DFT results

hexagonal LiKSO₄ (P6₃), neutral V_{O} (2-fold site), 42-site supercell, all Δμ = 0 relative to the elemental phases / vdW-DF-C09 (remark: doubtful: it includes the strain energy of another functional's geometry) / defect formation energy: 2.87 eV
cubic Pd₆BBi₂ (Fm3̄m) / DFT-PBEsol (remark: doubtful) / mean density of states in a window of roughly ±0.2 eV centred on E_F: 0.506 states/eV per atom